Task: estimate the hybrid DFT (HSE06) result for a Si atom (bonded to 3 N at 1.65 to 1.67 Å; 2.2 Å from the defect's centre; 2.7 Å into the amorphous Si3N4 from the interface) at an N vacancy (charge +1; 2.2 Å into the amorphous Si3N4 from the interface) in a stack of Si3N4/Si(111) stack (remark: one small model of the interface).
Answer: net charge on Si from ground-state IAO population analysis 1.45 e

Q: What does hybrid DFT (HSE06) give for a Si atom (bonded to 2 H at 1.48 to 1.63 Å and 2 Si at 2.29 to 2.31 Å; bonded to the added H; 0.8 Å into the Si from the interface) at a regular Si-Si bond with added H (charge +1; 0.1 Å into the Si from the interface) in a stack of SiO2/Si(001) stack (remark: one small model of the interface; the passivant doesn't stay bonded at the defect; the named bond stays whole, and another breaks)?
A: The net charge on Si from ground-state IAO population analysis is 0.35 e.

Q: What does hybrid DFT (HSE06) give for a Si atom (bonded to 3 O at 1.53 to 1.55 Å; 2.0 Å from the defect's centre; 3.5 Å into the amorphous SiO2 from the interface) at an O vacancy (charge +2; 3.1 Å into the amorphous SiO2 from the interface) in a stack of amorphous Hf0.5Zr0.5O2 on an amorphous SiO2 substrate (remark: one small model of the interface; includes a wider rearrangement of the stack)?
A: The net charge on Si from ground-state IAO population analysis is 1.94 e.

Q: What does hybrid DFT (HSE06) give for a Si atom (bonded to 2 O at 1.64 to 1.67 Å, 1 N at 1.73 Å and 1 Si at 2.42 Å; 1.5 Å from the defect's centre; 1.5 Å into the amorphous Si4O5N2 from the interface) at an N vacancy (charge 0; spin moment 1 μB; 0.4 Å into the amorphous Si4O5N2 from the interface) in a stack of Si4O5N2 on Si(001) (remark: one small model of the interface)?
A: The net charge on Si from ground-state IAO population analysis is 1.27 e.